Calculated properties

polar orthorhombic (Pca21) HfO2 with Ti on 6.25% of the cation sites, (001) film at -1% biaxial strain, one quasi-random Hf30Ti2O64 cell by r²SCAN (remark: not checked against measurements) -> mean static permittivity (at fixed strain) 22.8, static permittivity normal to the film (at fixed strain) 23.5, mean optical permittivity 4.85, static permittivity along the long axis a (at fixed strain) 20.2, static permittivity along b (at fixed strain) 24.6, static permittivity along the polar axis c (at fixed strain) 23.5
Ta-doped m-HfO2 (space group P21/c), 12.5% Ta and 3.12% charge-compensating vacancies on the cation sites, σ = 0, single SQS configuration, Hf27Ta4O64 by r²SCAN+rVV10 -> mean static permittivity (at fixed strain) 18.0, lowest principal static permittivity (at fixed strain) 14.8, middle principal static permittivity (at fixed strain) 19.0, highest principal static permittivity (at fixed strain) 20.3
monoclinic (P21/c) ZrO2 with Y on 6.25% of the cation sites, Ti on 3.12% of the cation sites and compensating vacancies on 1.56% of the O sites, stress-free, one quasi-random Zr29Y2TiO63 cell by GGA-PBEsol -> mean static permittivity (at fixed strain) 20.6, lowest principal static permittivity (at fixed strain) 17.6, middle principal static permittivity (at fixed strain) 21.1, highest principal static permittivity (at fixed strain) 23.0
lutetium and tantalum co-doped tetragonal-phase Hf0.5Zr0.5O2 (P42/nmc), at 3.12% and 3.12% of cation sites, respectively, σ = 0, single SQS configuration, Hf15Zr15LuTaO64 by r²SCAN (remark: the same calculation in r2SCAN+rVV10 missed its lab check; functionals disagree widely) -> mean static permittivity (at fixed strain) 93.8, lowest principal static permittivity (at fixed strain) 18.1, middle principal static permittivity (at fixed strain) 109.1, highest principal static permittivity (at fixed strain) 154.3
monoclinic ZrO2 (P21/c) with uncompensated O vacancies on 1.56% of O sites, lattice-matched to the (111) plane of the polar phase at +2% biaxial strain, in its own lowest-energy orientation, Zr32O63 supercell by LDA (remark: not checked against measurements) -> mean static permittivity (at fixed strain) 21.0, static permittivity normal to the film (at fixed strain, with its long axis at about 55° to the film's normal, its twofold axis at about 55° to the film's normal and the normal within its obtuse angle) 21.5, mean optical permittivity 5.72, lowest principal static permittivity (at fixed strain) 17.7, middle principal static permittivity (at fixed strain) 22.1, highest principal static permittivity (at fixed strain) 23.1
rutile TiO2, (101) film at +2% biaxial strain, space group P1, the ideal rutile cell's axes, single domain at 0 K and fixed strain by GGA-PBEsol (remark: the same calculation in r2SCAN+rVV10 missed its lab check; undoped rutile TiO2 comes out much too soft) -> mean static permittivity 264, static permittivity normal to the film 290, static permittivity along a 162, static permittivity along b 157, static permittivity along c 472
m-phase Hf0.5Zr0.5O2 (P21/c) with a titanium content of 3.12% of all cations, σ = 0, single SQS configuration, Zr16Hf15TiO64 by HSE -> mean static permittivity (at fixed strain) 18.8, lowest principal static permittivity (at fixed strain) 15.6, middle principal static permittivity (at fixed strain) 19.4, highest principal static permittivity (at fixed strain) 21.5
t-phase Hf0.5Zr0.5O2 (space group P42/nmc), epitaxially strained to the (011) plane of the polar phase at 0% biaxial strain, in its own lowest-energy orientation, single Hf16Zr16O64 SQS by LDA (remark: the same calculation in r2SCAN+rVV10 missed its lab check; functionals disagree widely) -> mean static permittivity (at fixed strain) 54.7, static permittivity normal to the film (at fixed strain, with its fourfold axis in the film's plane) 74.4, lowest principal static permittivity (at fixed strain) 18.6, middle principal static permittivity (at fixed strain) 71.1, highest principal static permittivity (at fixed strain) 74.4
polar orthorhombic (Pca21) Hf0.5Zr0.5O2 with La on 6.25% of the cation sites and compensating vacancies on 1.56% of the O sites, (001) film, +1% epitaxial strain, one Hf15Zr15La2O63 SQS supercell by GGA-PBEsol (remark: not checked against measurements) -> mean static permittivity (at fixed strain) 26.3, static permittivity normal to the film (at fixed strain) 27.3, mean optical permittivity 5.28, static permittivity along the long axis a (at fixed strain) 23.0, static permittivity along b (at fixed strain) 28.6, static permittivity along the polar axis c (at fixed strain) 27.3
monoclinic (P21/c) Hf0.5Zr0.5O2 with Er on 6.25% of the cation sites and compensating vacancies on 1.56% of the O sites, clamped to the polar phase's (111) plane at +2% biaxial strain, in its own lowest orientation, one quasi-random Hf15Zr15Er2O63 cell by r²SCAN+rVV10 (remark: not checked against measurements) -> mean static permittivity (at fixed strain) 19.2, static permittivity normal to the film (at fixed strain, with its long axis at about 55° to the film's normal, its twofold axis at about 55° to the film's normal and the normal within its obtuse angle) 19.7, mean optical permittivity 4.79, lowest principal static permittivity (at fixed strain) 16.6, middle principal static permittivity (at fixed strain) 20.2, highest principal static permittivity (at fixed strain) 20.8
perovskite-structured BaTiO3 with 1 vacancy on the Ba sublattice and 1 on the O sublattice per 8 f.u., lowest-energy configuration found, relaxed at zero stress, space group Cm, pseudocubic axes a ≤ b ≤ c, single domain, clamped, 0 K by r²SCAN+rVV10 with PBEsol's Born charges and ε∞ (remark: this method missed its lab check; the cell is polar, so this may be a frozen ferroelectric's response) -> mean static permittivity 58.4, static permittivity along a 76.8, static permittivity along b 76.8, static permittivity along c 21.6
m-phase HfO2 (P21/c) with a silicon content of 6.25% of all cations, epitaxially strained to the (001) plane of the polar phase at -3% biaxial strain, in its own lowest-energy orientation, single Hf30Si2O64 SQS by r²SCAN+rVV10 (remark: not checked against measurements) -> mean static permittivity (at fixed strain) 17.3, static permittivity normal to the film (at fixed strain, with its long axis along the film's normal and its twofold axis in the film's plane) 14.9, mean optical permittivity 4.56, lowest principal static permittivity (at fixed strain) 14.6, middle principal static permittivity (at fixed strain) 18.2, highest principal static permittivity (at fixed strain) 19.1
In,Ta-codoped polar orthorhombic HfO2 (Pca2₁) with 12.5% In and 12.5% Ta on the cation sites, σ = 0, single SQS configuration, Hf24In4Ta4O64 by r²SCAN -> mean static permittivity (at fixed strain) 22.8, static permittivity along the long axis a (at fixed strain) 20.0, static permittivity along b (at fixed strain) 25.0, static permittivity along the polar axis c (at fixed strain) 23.5
HfO2:Sr (3.12 cat%) in the monoclinic P21/c phase with compensating V_O on 1.56% of sites, epitaxially strained to the (001) plane of the polar phase at +3% biaxial strain, in its own lowest-energy orientation, single Hf31SrO63 SQS by LDA (remark: not checked against measurements) -> mean static permittivity (at fixed strain) 17.8, static permittivity normal to the film (at fixed strain, with its long axis in the film's plane and its twofold axis in the film's plane) 19.7, mean optical permittivity 4.90, lowest principal static permittivity (at fixed strain) 15.2, middle principal static permittivity (at fixed strain) 18.6, highest principal static permittivity (at fixed strain) 19.7
Hf0.5Zr0.5O2:Pb (9.38 cat%) in the monoclinic P21/c phase with compensating V_O on 4.69% of sites, σ = 0, single SQS configuration, Zr15Hf14Pb3O61 by r²SCAN -> mean static permittivity (at fixed strain) 21.8, lowest principal static permittivity (at fixed strain) 19.1, middle principal static permittivity (at fixed strain) 22.0, highest principal static permittivity (at fixed strain) 24.3
tetragonal P42/nmc ZrO2 with Y substituting 12.5% of the cation sites and charge-compensating vacancies on 3.12% of the O sites, epitaxially strained to the (111) plane of the polar phase at +2% biaxial strain, in its own lowest-energy orientation, single Zr28Y4O62 SQS by GGA-PBEsol (remark: the same calculation in r2SCAN+rVV10 missed its lab check; the tetragonal cell is distorted, and is tetragonal only on average; linear only in small fields) -> mean static permittivity (at fixed strain) 43.4, static permittivity normal to the film (at fixed strain, with its fourfold axis at about 55° to the film's normal) 28.6, lowest principal static permittivity (at fixed strain) 28.1, middle principal static permittivity (at fixed strain) 43.0, highest principal static permittivity (at fixed strain) 59.2
polar orthorhombic (Pca21) ZrO2 with Er on 6.25% of the cation sites and compensating vacancies on 1.56% of the O sites, (001) film, 0% epitaxial strain, one Zr30Er2O63 SQS supercell by r²SCAN (remark: not checked against measurements) -> mean static permittivity (at fixed strain) 25.9, static permittivity normal to the film (at fixed strain) 28.7, mean optical permittivity 4.95, static permittivity along the long axis a (at fixed strain) 21.6, static permittivity along b (at fixed strain) 27.3, static permittivity along the polar axis c (at fixed strain) 28.7
perovskite modification of SrHfO3, coherent (111) film at +2% biaxial strain, one P21/c domain, pseudocubic axes a, b, c from shortest to longest, 0 K, strain held constant by GGA-PBEsol (remark: not checked against measurements) -> mean static permittivity 34.3, static permittivity normal to the film 29.9, static permittivity along a 32.9, static permittivity along b 32.9, static permittivity along c 37.1
HfO2:Al (6.25 cat%) in the monoclinic P21/c phase with compensating V_O on 1.56% of sites, epitaxially strained to the (001) plane of the polar phase at -1% biaxial strain, in its own lowest-energy orientation, single Hf30Al2O63 SQS by r²SCAN (remark: not checked against measurements) -> mean static permittivity (at fixed strain) 17.1, static permittivity normal to the film (at fixed strain, with its long axis along the film's normal and its twofold axis in the film's plane) 14.9, mean optical permittivity 4.48, lowest principal static permittivity (at fixed strain) 14.4, middle principal static permittivity (at fixed strain) 18.0, highest principal static permittivity (at fixed strain) 18.8
r-TiO2 (rutile phase), (101) film strained 50% of the way to the lattice of SnO2, space group P1, the ideal rutile cell's axes, single domain at 0 K and fixed strain by LDA (remark: the same calculation in r2SCAN+rVV10 missed its lab check; its symmetry isn't settled; undoped rutile TiO2 comes out much too soft) -> mean static permittivity 424, static permittivity normal to the film 357, static permittivity along a 297, static permittivity along b 218, static permittivity along c 760
In-doped rutile TiO2 with 4 In replacing Ti and 2 O vacancies per 8 formula units, lowest arrangement found, stress-free, space group Imma, the ideal rutile cell's axes a ≤ b, single domain at 0 K and fixed strain by r²SCAN+rVV10 with PBEsol's Born charges and ε∞ (remark: this method missed its lab check; the rutile cell is probably only metastable; undoped rutile TiO2 comes out much too soft) -> mean static permittivity 18.6, static permittivity along a 14.9, static permittivity along b 14.9, static permittivity along c 25.8
tetragonal ZrO2 in P42/nmc with Sn at 3.12% of the cation sites and uncompensated O vacancies at 3.12% of the O sites, σ = 0, single SQS configuration, Zr31SnO62 by r²SCAN+rVV10 (remark: this method missed its lab check) -> mean static permittivity (at fixed strain) 46.0, lowest principal static permittivity (at fixed strain) 19.8, middle principal static permittivity (at fixed strain) 55.1, highest principal static permittivity (at fixed strain) 63.2
monoclinic (P21/c) HfO2 with Ti on 12.5% of the cation sites, clamped to the polar phase's (001) plane at 0% biaxial strain, in its own lowest orientation, one quasi-random Hf28Ti4O64 cell by r²SCAN (remark: not checked against measurements) -> mean static permittivity (at fixed strain) 20.4, static permittivity normal to the film (at fixed strain, with its long axis along the film's normal and its twofold axis in the film's plane) 16.4, mean optical permittivity 4.84, lowest principal static permittivity (at fixed strain) 15.7, middle principal static permittivity (at fixed strain) 22.3, highest principal static permittivity (at fixed strain) 23.2
orthorhombic (oIII, Pca2_1) Hf0.5Zr0.5O2 with 3.12% of its oxygen sites left vacant without charge compensation, (111) film, +2% epitaxial strain, one Hf16Zr16O62 SQS supercell by LDA (remark: not checked against measurements) -> mean static permittivity (at fixed strain) 24.9, static permittivity normal to the film (at fixed strain) 23.4, mean optical permittivity 5.83, static permittivity along the long axis a (at fixed strain) 21.9, static permittivity along b (at fixed strain) 27.3, static permittivity along the polar axis c (at fixed strain) 25.4